Compound  Symmetry  System  Theory  Remark  Hole mass (harmonic mean over directions) [m_e]
AlB7N8  P-6m2  1.5 GPa  PBE+D3(BJ)  -  1.351
AgLi4Cl5  R-3m  -  r²SCAN  -  3.045
antimony(III) sulfide  C2/m  ε = -4.5% along [100], all other strain components zero  revPBE+D3(BJ)  doubtful: the k-points may have missed a band edge, or a crossing of bands  0.390
ordered Sn0.5Ge2.5N4  I-4  -  GGA-PBEsol  doubtful  1.544